{"compound": "GaAlN2", "space_group": "R3m", "system": "R3m order with 25% unlike pairs", "method": "r²SCAN+rVV10", "remark": "doubtful: it includes the strain energy of another functional's geometry", "relative energy taking the R3m atomic ordering with 38% unlike-species pairs as zero [meV per atom]": 0.661}